r²SCAN predicts that the recoil ejection of H from the surface of Si(110), with one H on each top Si atom (kick 50° from the outward normal at a random open azimuth to the H atom, which has 1 H-Si bond to the surface and is outermost, 1.25 nm² cell at 0 K) (remark: Bader's method divides the host's own bonds unreliably) has a mean Bader charge on the bonded Si neighbors before the kick of 0.54 e.